Na_i at the interstitial-type Frank partial in Si (Fd-3m, cubic) (Burgers vector 1/3⟨111⟩, line along ⟨110⟩, fault plane (111), core structure: 5/7 ring, with every atom fourfold, one defect per 15.4 Å of line) was studied in r2SCAN, where its shortest bond length of Na at the dislocation core in the +1 charge state equals 2.62 Å, its q_Löwdin(Na) at the dislocation core, defect charge q = +1 equals 0.76 e, its distance of the lowest-energy site from the dislocation core centre, charge state +1 equals 2.5 Å and its excess Voronoi volume, in the undecorated dislocation core, of the lowest-energy site for defect charge +1 equals 1.1 %.
Within r2SCAN, interstitial Na at the perfect screw dislocation in CdTe (F-43m, cubic) (Burgers vector 1/2⟨110⟩, line along ⟨110⟩, core structure: shuffle set, in the middle of a six-membered ring, one defect per 18.5 Å of line) is found to have a shortest bond length of Na at the dislocation core in the +1 charge state of 2.98 Å, a q_Löwdin(Na) at the dislocation core, defect charge q = +1 of 0.59 e, a distance of the lowest-energy site from the dislocation core centre, charge state +1 of 3.0 Å and an excess Voronoi volume, in the undecorated dislocation core, of the lowest-energy site for defect charge +1 of -1.4 %.